DFT results

- AgNCO (space group P2_1/m), Sb-for-Ag substitution (SbAg), substituted fraction x = 1/8: rVV10 substitution energy E_sub 1.22 eV